Calculated properties

gas-phase reaction GeH3(iPr) → GeH3 + iPr
functional: a collision-limit estimate on PBE0-D3(BJ)
remark: not checked against measurements
log10 of the upper limit to the high-pressure-limit rate constant (s⁻¹) at 200 °C: -12.4
log10 of the upper limit to the high-pressure-limit rate constant (s⁻¹) at 300 °C: -6.9
log10 of the upper limit to the high-pressure-limit rate constant (s⁻¹) at 400 °C: -3.1

the gas-phase reaction VF4 → VF3 + F
functional: a collision-limit estimate on ωB97M(2)//PBE0-D3(BJ)
remark: not checked against measurements
log10 of the upper limit to the high-pressure-limit rate constant (s⁻¹) at 200 °C: -32.9
log10 of the upper limit to the high-pressure-limit rate constant (s⁻¹) at 300 °C: -24.1
log10 of the upper limit to the high-pressure-limit rate constant (s⁻¹) at 400 °C: -18.0

the gas-phase reaction Ni(CO)3(PH3) → Ni(CO)2(PH3) + CO
functional: a collision-limit estimate on ωB97M-V//PBE0-D3(BJ)
remark: not checked against measurements; unsure, as CCSD(T) disagrees
log10 of the upper limit to the high-pressure-limit rate constant (s⁻¹) at 200 °C: 7.2
log10 of the upper limit to the high-pressure-limit rate constant (s⁻¹) at 300 °C: 9.2
log10 of the upper limit to the high-pressure-limit rate constant (s⁻¹) at 400 °C: 10.5

the gas-phase reaction Rh(hfac)(CO)2 → Rh(hfac)(CO) + CO, hfac: hexafluoroacetylacetonato
functional: a collision-limit estimate on ωB97M(2)//PBE0-D3(BJ)
remark: not checked against measurements
log10 of the upper limit to the high-pressure-limit rate constant (s⁻¹) at 200 °C: -6.4
log10 of the upper limit to the high-pressure-limit rate constant (s⁻¹) at 300 °C: -2.1
log10 of the upper limit to the high-pressure-limit rate constant (s⁻¹) at 400 °C: 1.0

gas-phase reaction BF3(py) → BF3 + pyridine, py: pyridine
functional: a collision-limit estimate on CCSD(T)//PBE0-D3(BJ)
remark: not checked against measurements
log10 of the upper limit to the high-pressure-limit rate constant (s⁻¹) at 200 °C: 6.8
log10 of the upper limit to the high-pressure-limit rate constant (s⁻¹) at 300 °C: 8.7
log10 of the upper limit to the high-pressure-limit rate constant (s⁻¹) at 400 °C: 10.0

gas-phase reaction ScCl2 → ScCl + Cl
functional: a collision-limit estimate on ωB97M(2)//PBE0-D3(BJ)
remark: not checked against measurements; a ground state's spin is unsure
log10 of the upper limit to the high-pressure-limit rate constant (s⁻¹) at 200 °C: -39.2
log10 of the upper limit to the high-pressure-limit rate constant (s⁻¹) at 300 °C: -29.7
log10 of the upper limit to the high-pressure-limit rate constant (s⁻¹) at 400 °C: -23.0

the gas-phase reaction Co(CO)2(NO)(N2) → Co(CO)2(NO) + N2
functional: a collision-limit estimate on PBE0-D3(BJ)
remark: not checked against measurements; the functionals disagree widely
log10 of the upper limit to the high-pressure-limit rate constant (s⁻¹) at 200 °C: 11.1
log10 of the upper limit to the high-pressure-limit rate constant (s⁻¹) at 300 °C: 12.2
log10 of the upper limit to the high-pressure-limit rate constant (s⁻¹) at 400 °C: 13.0

gas-phase reaction HfCl3(OtBu) → HfCl3 + OtBu
functional: a collision-limit estimate on ωB97M-V//PBE0-D3(BJ)
remark: not checked against measurements
log10 of the upper limit to the high-pressure-limit rate constant (s⁻¹) at 200 °C: -38.6
log10 of the upper limit to the high-pressure-limit rate constant (s⁻¹) at 300 °C: -28.5
log10 of the upper limit to the high-pressure-limit rate constant (s⁻¹) at 400 °C: -21.4

gas-phase reaction GeH2Br2 → GeHBr2 + H
functional: a collision-limit estimate on ωB97M-V//PBE0-D3(BJ)
remark: not checked against measurements
log10 of the upper limit to the high-pressure-limit rate constant (s⁻¹) at 200 °C: -18.9
log10 of the upper limit to the high-pressure-limit rate constant (s⁻¹) at 300 °C: -12.6
log10 of the upper limit to the high-pressure-limit rate constant (s⁻¹) at 400 °C: -8.2

gas-phase reaction HfEt(OMe)3 → HfEt(OMe)2 + OMe
functional: a collision-limit estimate on CCSD(T)//PBE0-D3(BJ)
remark: not checked against measurements
log10 of the upper limit to the high-pressure-limit rate constant (s⁻¹) at 200 °C: -38.6
log10 of the upper limit to the high-pressure-limit rate constant (s⁻¹) at 300 °C: -28.4
log10 of the upper limit to the high-pressure-limit rate constant (s⁻¹) at 400 °C: -21.2

gas-phase reaction TiCp2(OiPr)2 → TiCp2(OiPr) + OiPr
functional: a collision-limit estimate on r²SCAN-D4//PBE0-D3(BJ)
remark: not checked against measurements
log10 of the upper limit to the high-pressure-limit rate constant (s⁻¹) at 200 °C: -10.8
log10 of the upper limit to the high-pressure-limit rate constant (s⁻¹) at 300 °C: -5.3
log10 of the upper limit to the high-pressure-limit rate constant (s⁻¹) at 400 °C: -1.4

gas-phase reaction BCl3(NH2Me) → BCl3 + MeNH2
functional: a collision-limit estimate on ωB97M(2)//PBE0-D3(BJ)
remark: not checked against measurements
log10 of the upper limit to the high-pressure-limit rate constant (s⁻¹) at 200 °C: 4.3
log10 of the upper limit to the high-pressure-limit rate constant (s⁻¹) at 300 °C: 6.7
log10 of the upper limit to the high-pressure-limit rate constant (s⁻¹) at 400 °C: 8.4

gas-phase reaction CoCl(CO)4 → CoCl(CO)3 + CO
functional: a collision-limit estimate on r²SCAN-D4//PBE0-D3(BJ)
remark: not checked against measurements; a ground state's spin is unsure
log10 of the upper limit to the high-pressure-limit rate constant (s⁻¹) at 200 °C: 11.8
log10 of the upper limit to the high-pressure-limit rate constant (s⁻¹) at 300 °C: 13.0

gas-phase reaction Si(NMe2)3(OiPr) → Si(NMe2)2(OiPr) + NMe2
functional: a collision-limit estimate on r²SCAN-D4//PBE0-D3(BJ)
remark: not checked against measurements
log10 of the upper limit to the high-pressure-limit rate constant (s⁻¹) at 200 °C: -21.0
log10 of the upper limit to the high-pressure-limit rate constant (s⁻¹) at 300 °C: -13.8
log10 of the upper limit to the high-pressure-limit rate constant (s⁻¹) at 400 °C: -8.7

gas-phase reaction SiF3(OtBu) → SiF3 + OtBu
functional: a collision-limit estimate on r²SCAN-D4//PBE0-D3(BJ)
remark: not checked against measurements
log10 of the upper limit to the high-pressure-limit rate constant (s⁻¹) at 200 °C: -36.0
log10 of the upper limit to the high-pressure-limit rate constant (s⁻¹) at 300 °C: -26.3
log10 of the upper limit to the high-pressure-limit rate constant (s⁻¹) at 400 °C: -19.5

gas-phase reaction YCp3(NH3) → YCp3 + NH3
functional: a collision-limit estimate on CCSD(T)//PBE0-D3(BJ)
remark: not checked against measurements
log10 of the upper limit to the high-pressure-limit rate constant (s⁻¹) at 200 °C: 8.6
log10 of the upper limit to the high-pressure-limit rate constant (s⁻¹) at 300 °C: 10.0
log10 of the upper limit to the high-pressure-limit rate constant (s⁻¹) at 400 °C: 10.9

gas-phase reaction Ta(OH) → Ta + OH
functional: a collision-limit estimate on ωB97M(2)//PBE0-D3(BJ)
remark: not checked against measurements; spin-orbit coupling is treated only roughly
log10 of the upper limit to the high-pressure-limit rate constant (s⁻¹) at 200 °C: -34.9
log10 of the upper limit to the high-pressure-limit rate constant (s⁻¹) at 300 °C: -26.0
log10 of the upper limit to the high-pressure-limit rate constant (s⁻¹) at 400 °C: -19.8

gas-phase reaction Hf(MeCp)2Me(OMe) → Hf(MeCp)2(OMe) + Me
functional: a collision-limit estimate on ωB97M(2)//PBE0-D3(BJ)
remark: not checked against measurements
log10 of the upper limit to the high-pressure-limit rate constant (s⁻¹) at 200 °C: -12.1
log10 of the upper limit to the high-pressure-limit rate constant (s⁻¹) at 300 °C: -6.8
log10 of the upper limit to the high-pressure-limit rate constant (s⁻¹) at 400 °C: -3.1

gas-phase reaction As(nPr)3 → As(nPr)2 + nPr
functional: a collision-limit estimate on CCSD(T)//PBE0-D3(BJ)
remark: not checked against measurements
log10 of the upper limit to the high-pressure-limit rate constant (s⁻¹) at 200 °C: -8.7
log10 of the upper limit to the high-pressure-limit rate constant (s⁻¹) at 300 °C: -3.5
log10 of the upper limit to the high-pressure-limit rate constant (s⁻¹) at 400 °C: 0.1

gas-phase reaction Zr(tBu)4 → Zr(tBu)3 + tBu
functional: a collision-limit estimate on ωB97M(2)//PBE0-D3(BJ)
remark: not checked against measurements
log10 of the upper limit to the high-pressure-limit rate constant (s⁻¹) at 200 °C: -7.1
log10 of the upper limit to the high-pressure-limit rate constant (s⁻¹) at 300 °C: -2.1
log10 of the upper limit to the high-pressure-limit rate constant (s⁻¹) at 400 °C: 1.4

gas-phase reaction Sc(EtCp)3 → Sc(EtCp)2 + EtCp
functional: a collision-limit estimate on r²SCAN-D4//PBE0-D3(BJ)
remark: not checked against measurements
log10 of the upper limit to the high-pressure-limit rate constant (s⁻¹) at 200 °C: -9.3
log10 of the upper limit to the high-pressure-limit rate constant (s⁻¹) at 300 °C: -4.0
log10 of the upper limit to the high-pressure-limit rate constant (s⁻¹) at 400 °C: -0.3

the gas-phase reaction TeCl(NHMe) → TeCl + NHMe
functional: a collision-limit estimate on ωB97M-V//PBE0-D3(BJ)
remark: not checked against measurements; spin-orbit coupling is treated only roughly
log10 of the upper limit to the high-pressure-limit rate constant (s⁻¹) at 200 °C: -5.3
log10 of the upper limit to the high-pressure-limit rate constant (s⁻¹) at 300 °C: -1.2
log10 of the upper limit to the high-pressure-limit rate constant (s⁻¹) at 400 °C: 1.6

gas-phase reaction ReCp(CO)2(PF3) → ReCp(CO)2 + PF3
functional: a collision-limit estimate on CCSD(T)//PBE0-D3(BJ)
remark: not checked against measurements
log10 of the upper limit to the high-pressure-limit rate constant (s⁻¹) at 200 °C: -12.4
log10 of the upper limit to the high-pressure-limit rate constant (s⁻¹) at 300 °C: -7.0
log10 of the upper limit to the high-pressure-limit rate constant (s⁻¹) at 400 °C: -3.2

gas-phase reaction [GaMe2(OMe)]2 → 2 GaMe2(OMe)
functional: a collision-limit estimate on r²SCAN-D4//PBE0-D3(BJ)
remark: not checked against measurements
log10 of the upper limit to the high-pressure-limit rate constant (s⁻¹) at 200 °C: -0.4
log10 of the upper limit to the high-pressure-limit rate constant (s⁻¹) at 300 °C: 3.1
log10 of the upper limit to the high-pressure-limit rate constant (s⁻¹) at 400 °C: 5.5